Computed values

| Compound | Case | Method | Remark | Result |
|---|---|---|---|---|
| Si0.5Ge0.5(100)-(2×1), with one H on each dimer atom, then modified (added HF: 3.3 per nm²) | recoil ejection of GeHSiF3 from the surface, kick along the outward normal to the group GeHSiF3 as a whole, which has 2 Ge-Ge bonds to the surface and whose Ge lies 3.13 Å below the highest atom, 1.22 nm² cell at 0 K, one trajectory after a recoil of 6.279 eV | r2SCAN molecular dynamics | - | gain in potential energy (at 19.3 fs) 0.71 eV; gain in potential energy (at 40.3 fs) 1.85 eV; gain in potential energy (at 64.3 fs) 2.87 eV; gain in potential energy (at 95.8 fs) 3.93 eV; gain in potential energy (at 143.8 fs) 4.89 eV; gain in potential energy (at 224.8 fs) 4.70 eV |
| Si(100)-(2×1):Cl with one Cl per dimer Si atom | one impact of a neutral 25 eV Kr atom, normal incidence, aimed 0.1 Å from the highest Si atom, on a line passing 0.75 Å from an Cl 1.9 Å above the top and 0.10 Å from an Si at the top, slab at 0 K, depths below the host's highest atom, negative above it | r2SCAN molecular dynamics | one trajectory, not a mean | gain in potential energy (at 491.4 fs) 13.07 eV; gain in potential energy (at 617.4 fs) 10.20 eV |